Simulation summary

Q: What does r2SCAN+rVV10 with HSE06 band edges give for V_{Ag} in AgAl3As2Te2 [P-4m2, #115] (optimal growth conditions for forming the defect)?
A: The formation energy with Fermi level at valence band top (charge 0) is 0.18 eV and the formation energy with Fermi level at valence band top (charge -1) is 0.28 eV.

Task: estimate the HSE06 hybrid DFT result for a nearest-neighbor B_{Si}–Al_{Si} pair in quartz (SiO2) [P3_221, #154].
Answer: transition level above valence band (-1/-2) 3.63 eV and transition level below conduction band (-1/-2) 4.15 eV

Task: estimate the CCSD(T) embedded in RPA+ result for migration of the Br interstitial in zinc-blende BN (+1 charge state) (remark: this method missed its lab check).
Answer: migration barrier (in all three dimensions) 5.66 eV

Task: estimate the r2SCAN+rVV10 result for a (211) slab of PbTe [Pm-3m, #221] (outermost layer PbTe, subsurface PbTe).
Answer: outer atoms move out from slab middle (Te) -0.26 Å and outer atoms move out from slab middle (Pb) 0.07 Å

Task: estimate the r2SCAN meta-GGA result for a (100) slab of MgAg2Ga [Fm-3m, #225] (outermost layer MgGa, subsurface 2 Ag).
Answer: work function 3.71 eV

Q: What does r2SCAN with HSE06 band edges give for V_{O} in Sr6TiO8 [Fm-3m, #225] (at (0.2, 0, 0) on a 24e lattice site) (remark: further charges may be stable)?
A: The emission width at 300 K (hole capture at charge +1) is 0.53 eV.

Task: estimate the r2SCAN+rVV10 result for the (110) surface of In2AsP [I-42d] (ending in In2AsP over In2AsP).
Answer: surface energy 0.77 J/m2

Q: What does r2SCAN with HSE06 band edges give for Ba_{Rb} in RbHfF5 [Cmce, #64] (remark: further charges may be stable)?
A: The emission width at 300 K (hole capture at charge 0) is 0.78 eV.

Q: What does r2SCAN with HSE06 band edges give for Cl_{F} in cubic BaF2 (optimal growth conditions for forming the defect) (remark: further charges may be stable)?
A: The formation energy with Fermi level in mid gap is 1.33 eV.

Task: estimate the r2SCAN with HSE06 band edges result for P_{Al} in ordered Ga0.75Al0.25P [I-42m, #121].
Answer: emission width at 300 K (electron capture at charge +2) 0.30 eV

Task: estimate the r2SCAN meta-GGA result for BiNiSe [P2_13, #198].
Answer: states at Fermi level with spin-orbit coupling 0.53 per eV per atom

Q: What does r2SCAN+U give for a random substitutional alloy of YTixFe1−xO3 (x = 0.25) [Pnma, #62]?
A: The energy of formation is -3.08 eV/atom.

Q: What does r2SCAN+rVV10 with HSE06 band edges give for N_{S} in SrY2S4 [Cmcm, #63] (on the 8f position with (x, y, z) = (0, 0.27, 0.61)) (remark: further charges may be stable)?
A: The unpaired electrons (charge +3) is 0.00, the unpaired electrons (charge 0) is 1 and the unpaired electrons (charge -1) is 0.00.

Task: estimate the r2SCAN+U result for a (100) slab of CrSnGeO6 [P4_2nm, #102] (outermost layer 2 O, subsurface O).
Answer: moment within spheres of topmost atoms (Cr) 1.59 μB

Task: estimate the r2SCAN meta-GGA result for migration of the Cu interstitial in monoclinic HfO2 (+1 charge state) (remark: this method missed its lab check).
Answer: migration barrier (within the (1 0 0) plane) 1.86 eV

Task: estimate the r2SCAN meta-GGA result for a (110) slab of MgTe2O5 [Pbcn, #60] (outermost layer O, subsurface Mg, from the bulk band edges).
Answer: electron affinity 3.36 eV